Computed values

## HfCp2Cl2 adsorbed on bare Ru(0001), coverage 0.99 per nm², intact
r2SCAN+rVV10 results
remark: at best metastable, as a reacted form is lower in r2SCAN+rVV10
shortest bond length between an Hf atom of the adsorbate and an Ru atom of the surface: 2.84 Å
shortest bond length between an Cl atom of the adsorbate and an Ru atom of the surface: 2.49 Å
shortest bond length between an C atom of the adsorbate and an Ru atom of the surface: 2.47 Å
shortest bond length between an H atom of the adsorbate and an Ru atom of the surface: 1.92 Å
largest change in Hf–Cl bond distance upon adsorption: 0.320 Å
largest change in Hf–C bond distance upon adsorption: 0.095 Å